Calculated properties

orthorhombic dibarium silicate [Pnma] / DFT-PBE / electron effective mass 0.69 m_0
SnGe2Si3N8 [Pm] / SCAN / electron effective mass 0.36 m_0
Al2 Mg3 O8 Sn1 [Cm] / DFT-PBEsol / electron effective mass 0.34 m_0
Ba1 O6 Pb1 Sn1 Ti1 [P4$_{2}$/mmc], under uniaxial strain of -2.4% in the [001] direction, other dimensions fixed / DFT-PBE / electron effective mass 1.06 m_0
ZrTiSn2S8, sheet, +0.75% biaxial strain in its plane / DFT-PBEsol / electron effective mass 1.02 m_0
γ-TaNO / RPBE (remark: doubtful) / electron effective mass 1.15 m_0
Cu2 In1 O4 Sc1 [C2/m], +1% isotropic strain within the (010) plane / PBEsol+U / electron effective mass 0.46 m_0
O6 Pb2 Sn1 Ti1 [Pmm2] / DFT (r2SCAN) / electron effective mass 0.65 m_0
S4 Sn1 Zr1 [P$\bar{3}$m1] / r²SCAN+rVV10 / electron effective mass 0.51 m_0
Al1 In1 N4 Sc1 Y1 [Cm], [001] axis strained uniaxially by +1.2% / rSCAN / electron effective mass 0.46 m_0
Ga1 In2 N5 Sc2 [R3m] / BLYP / electron effective mass 0.16 m_0
CdInGaSe4 [I-4], -4.5% biaxial strain in the (110) plane, other dimensions held / GLLB-SC / electron effective mass 0.14 m_0